DFT results

r2SCAN predicts that orthorhombic K$_2$ZnSi$_4$O$_{10}$ (P2$_1$2$_1$2$_1$, no. 19) has a number of 3p electrons per potassium atom in filled states of 6.0, an occupied K 3p band center relative to the valence band maximum of -11.27 eV, a number of 3d electrons per zinc atom in filled states of 9.9, an occupied Zn 3d band center relative to the valence band maximum of -3.33 eV, a number of 3p electrons per silicon atom in filled states of 0.9 and an occupied Si 3p band center relative to the valence band maximum of -4.68 eV.
r²SCAN+rVV10 gives monoclinic La$_2$In$_3$SnTe$_6$ (C2/m, no. 12) a ρλ product along the least favorable axis of 84.6 ×10⁻¹⁶ Ω m².
r2SCAN predicts that tetragonal Rh$_2$CoSb (I4/mmm, no. 139) (remark: metallic, and in good metals electrons carry most of the heat) has a K/μ of 2.39, a speed of longitudinal sound waves of 5.33 km/s, a shear wave velocity of 2.76 km/s, an average sound speed v$_{avg}$ of 3.09 km/s, a Debye temperature T$_D$ of 377 K and a κ$_L$,min of 1.0 W/m-K.
r²SCAN shifted to the HSE06 gap predicts that Cs2LiGa3F12 (R-3m) has a direct-transition absorption onset at α = 1 × 10⁴ cm⁻¹ of 8.29 eV, a computed offset of the absorption onset above the band gap of 0.25 eV, a direct-transition absorption onset at α = 10 × 10⁴ cm⁻¹ of 9.09 eV, an α$_{dir}$(589 nm) of 0.00 per μm and a η$_{max}$ of an ideal 0.5 μm thick solar cell (direct transitions only) of 0.0 %.